Computed values

We ran DFT (PBEsol) on ScTi2Al4 [I4/mmm] and found that its mean density of states in a window of roughly ±0.2 eV centred on E_F is 0.943 states/eV per atom, its G_H is 67.91 GPa, its modulus of elasticity (Hill average) is 167.3 GPa, its elastic stiffness c11 is 169.7 GPa, its elastic stiffness c12 is 89.91 GPa and its elastic stiffness c13 is 63.21 GPa.
We ran DFT (PBEsol) on TlCu4S3 [P4/mmm] and found that its mean density of states in a window of roughly ±0.2 eV centred on E_F is 0.470 states/eV per atom, its G_H is 17.98 GPa, its modulus of elasticity (Hill average) is 49.03 GPa, its elastic stiffness c11 is 91.96 GPa, its elastic stiffness c12 is 32.66 GPa and its elastic stiffness c13 is 53.70 GPa.
We ran sX-LDA on FeTaCSe2 [P3m1] and found that its mean density of states in a window of roughly ±0.2 eV centred on E_F is 0.197 states/eV per atom.
We ran r2SCAN meta-GGA on NbTaSi2C4 [P3m1] (-2.4% uniaxial strain along [11-20], other dimensions held) and found that its mean density of states in a window of roughly ±0.2 eV centred on E_F is 0.355 states/eV per atom, its strain-induced change in total energy is 9.298 meV/atom and its σ (uniaxial, tension positive) is -10.19 GPa.
We ran DFT-LDA on LaCuSb [I41md] (on the lattice of LaPtSb) and found that its mean density of states in a window of roughly ±0.2 eV centred on E_F is 0.721 states/eV per atom.
When YMgAl [Imma] (on the lattice of CaMgAl) is calculated with MS2, the mean density of states in a window of roughly ±0.2 eV centred on E_F is 0.809 states/eV per atom.
When Zr2NbC3 [I4/mmm] is calculated with r2SCAN+rVV10, the mean density of states in a window of roughly ±0.2 eV centred on E_F is 0.238 states/eV per atom.
When La5Ag [P4/mmm] (+1% biaxial strain in the (110) plane) is calculated with DFT-LDA, the mean density of states in a window of roughly ±0.2 eV centred on E_F is 1.576 states/eV per atom.
We ran HSE06 hybrid DFT on ZrWS3Se [P3m1] and found that its mean density of states in a window of roughly ±0.2 eV centred on E_F is 0.223 states/eV per atom.
When Ge2Si5C [Pmm2] is calculated with DFT (PBEsol), the mean density of states in a window of roughly ±0.2 eV centred on E_F is 0.057 states/eV per atom.
We ran DFT (PBEsol) on MoNiAu2 [P4mm] and found that its mean density of states in a window of roughly ±0.2 eV centred on E_F is 0.696 states/eV per atom, its mean Fermi velocity ⟨v_F⟩ is 3.945 10⁵ m/s, its G_H is 62.77 GPa, its modulus of elasticity (Hill average) is 171.3 GPa, its elastic stiffness c11 is 342.7 GPa and its elastic stiffness c12 is 141.3 GPa.
When Zr4P2Se3S [Pm] (-2.25% uniaxial strain along [100]) is calculated with r2SCAN+D3(BJ) (remark: doubtful), the mean density of states in a window of roughly ±0.2 eV centred on E_F is 0.328 states/eV per atom.
When Hf3Ti2In [Cmmm] (at 3 GPa) is calculated with WC, the mean density of states in a window of roughly ±0.2 eV centred on E_F is 1.231 states/eV per atom.
We ran r2SCAN meta-GGA on RuCu4Al5 [P4/mmm] and found that its mean density of states in a window of roughly ±0.2 eV centred on E_F is 0.187 states/eV per atom.
We ran r2SCAN+D3(BJ) on TiMoSSe3 [P3m1] (+1.6% biaxial strain in the (0001) plane, other dimensions held) and found that its mean density of states in a window of roughly ±0.2 eV centred on E_F is 0.364 states/eV per atom, its strain-induced change in total energy is 6.860 meV/atom and its avg. in-plane stress (+ = tension) is 3.220 GPa.
We ran r2SCAN meta-GGA on Y3PtAl3Si2 [P-62m] and found that its mean density of states in a window of roughly ±0.2 eV centred on E_F is 0.369 states/eV per atom.
When MoCu5 [Cmmm] is calculated with HSEsol, the mean density of states in a window of roughly ±0.2 eV centred on E_F is 0.365 states/eV per atom.
We ran r2SCAN+rVV10 on ZrCoGe2Si2 [R3m] (on the lattice of TiCoGe2Si2) and found that its mean density of states in a window of roughly ±0.2 eV centred on E_F is 0.243 states/eV per atom.
When rock-salt ZrC [Fm-3m] (+1.5% biaxial strain in the (110) plane) is calculated with MS-PBEl, the mean density of states in a window of roughly ±0.2 eV centred on E_F is 0.143 states/eV per atom, the strain-induced change in total energy is 8.759 meV/atom and the avg. in-plane stress (+ = tension) is 7.113 GPa.
When La3AuGa2 [P4/mmm] (-0.75% biaxial strain in the (001) plane) is calculated with WC, the mean density of states in a window of roughly ±0.2 eV centred on E_F is 0.995 states/eV per atom.
When Ta2PdSb3 [P-4m2] (on the lattice of Zr2PdSb3) is calculated with OFR2, the mean density of states in a window of roughly ±0.2 eV centred on E_F is 0.741 states/eV per atom.
When Ta3Mo [Immm] is calculated with revTPSS, the mean density of states in a window of roughly ±0.2 eV centred on E_F is 0.932 states/eV per atom and the mean Fermi velocity ⟨v_F⟩ is 4.679 10⁵ m/s.
We ran DFT-LDA on TaSb4 [C2/c] and found that its mean density of states in a window of roughly ±0.2 eV centred on E_F is 0.466 states/eV per atom.
When Ta8In [I4/mmm] (on the lattice of Ta8Al) is calculated with r2SCAN+SOC, the mean density of states in a window of roughly ±0.2 eV centred on E_F is 0.928 states/eV per atom.
When Nb3CN2 [Cm] is calculated with SOGGA11, the mean density of states in a window of roughly ±0.2 eV centred on E_F is 0.421 states/eV per atom.
When Zr5Li [P4/mmm] is calculated with r2SCAN+SOC, the mean density of states in a window of roughly ±0.2 eV centred on E_F is 1.101 states/eV per atom.
When HgTaPd [P4/nmm] (on the lattice of HgHfPd) is calculated with DFT (PBEsol), the mean density of states in a window of roughly ±0.2 eV centred on E_F is 0.741 states/eV per atom.
We ran GAM on SnGe [R-3m] and found that its mean density of states in a window of roughly ±0.2 eV centred on E_F is 0.193 states/eV per atom and its mean Fermi velocity ⟨v_F⟩ is 4.751 10⁵ m/s.
When Ba2CuO3 [Immm] (+0.75% biaxial strain in the (001) plane) is calculated with HSE06 hybrid DFT, the mean density of states in a window of roughly ±0.2 eV centred on E_F is 0.089 states/eV per atom, the strain-induced change in total energy is 0.799 meV/atom and the avg. in-plane stress (+ = tension) is 1.022 GPa.
We ran HSE06 hybrid DFT on Sn2PbSi [P-6m2] and found that its mean density of states in a window of roughly ±0.2 eV centred on E_F is 0.146 states/eV per atom.
When W3Mo5 [P4mm] is calculated with AM05 (remark: doubtful), the mean density of states in a window of roughly ±0.2 eV centred on E_F is 0.509 states/eV per atom.
We ran r2SCAN+rVV10 on BaNi2Si [R-3m] and found that its mean density of states in a window of roughly ±0.2 eV centred on E_F is 0.680 states/eV per atom and its mean Fermi velocity ⟨v_F⟩ is 4.319 10⁵ m/s.